Calculated properties

Calculations on Ge4S7O (P1) with DFT-LDA yield a calculated energy gap of 1.53 eV.
Calculations on orthorhombic CaHP (#62) with r2SCAN+D4 yield a calculated energy gap of 0.97 eV.
Calculations on MgCu2GeSe4 (I-42m) with HSE06 hybrid DFT yield a calculated energy gap of 1.31 eV.
Calculations on orthorhombic Nb6MoW3 intermetallic (#38) with HISS yield a calculated energy gap of 0.00 eV.
Calculations on rhombohedral KBr3 (potassium tribromide) (#166) with HSE06 hybrid DFT yield a calculated energy gap of 3.22 eV.
With HSE06 hybrid DFT, we obtain for GaN (P42/mnm) a calculated energy gap of 3.19 eV. When GaN (wurtzite, P63mc) is measured, the band gap is 3.44 eV (300 K).
With vdW-DF-cx, we obtain for hexagonal tungsten molybdenum selenide (WMo3Se8) (#187) (-1.5% uniaxial strain along [11-20]) a calculated energy gap of 0.93 eV.
Calculations on orthorhombic BSeF (#38) (on the lattice of BSF) with HSE06+D3 yield a calculated energy gap of 2.89 eV.